DFT-r2SCAN predicts that the (11-2) surface of HfMo7 (C2/m) has a γ<sub>surf</sub> of 2.98 J m⁻².

r²SCAN+rVV10 gives a LaSb<sub>3</sub>S<sub>6</sub>(1 0 -1) slab (No. 11) a γ<sub>surf</sub> of 0.28 J m⁻².

DFT-r2SCAN predicts that HoY<sub>3</sub>Ti<sub>4</sub>O<sub>14</sub> (holmium yttrium titanium oxide) (No. 15) has a mean atomic volume of 11.7 Å³/atom.

the study of doping limits (r²SCAN, against HSE06's band edges) gives cubic CdO2 (Pa-3) a p-type doping limit above the VBM of -0.80 eV, a CBM energy minus n-type Fermi-level pinning energy of 1.25 eV and a doping limit (lesser of n-type and p-type) of -0.80 eV.

G0W0@r²SCAN predicts that Ba<sub>4</sub>Sb<sub>2</sub>O (No. 107) (start: r²SCAN) has a minimum direct G0W0 band gap (r2SCAN starting point) of 1.56 eV and an energy difference between the lowest direct and fundamental quasiparticle gaps (G₀W₀, r²SCAN starting point) of 0.00 eV.

DFT-HSE06 gives Dy2Mo3O12 (P-421m) (remark: 4f levels left out) a theoretical E<sub>gap</sub> of 5.02 eV.

DFT-r2SCAN predicts that an ordered Mg<sub>0.5</sub>Cd<sub>0.5</sub>Te(0 0 1) slab (No. 115) has a γ<sub>surf</sub> of 0.37 J m⁻².

DFT-HSE06 predicts that NASICON NaMo<sub>2</sub>(PO<sub>4</sub>)<sub>3</sub> has a theoretical E<sub>gap</sub> of 1.86 eV.